Computed values

When rhombohedral Ti₆N [R3̄] is calculated with DFT-r2SCAN, the bulk modulus is 140 GPa. When GaMoO3 [P21/m] is calculated with r²SCAN+U+rVV10, the bulk modulus is 115 GPa.